Computed values

[PBEsol] Al1 Co1 Ru1 (space group Cmcm), +1% biaxial strain in the (001) plane: mean density of states in a window of roughly ±0.2 eV centred on EF = 0.933 states/eV per atom, spin polarization P close to the Fermi level = -18.46 %, largest local spin magnetic moment μ_spin = 1.535 Bohr magnetons, energy relative to the unstrained structure = 2.903 meV atom⁻¹, direction-averaged in-plane stress σip (positive for tension) = 3.886 GPa
[LDA] Nb1 S2 Se2 W1, 2D sheet, +1.5% biaxial strain in its plane: mean density of states in a window of roughly ±0.2 eV centred on EF = 0.551 states/eV per atom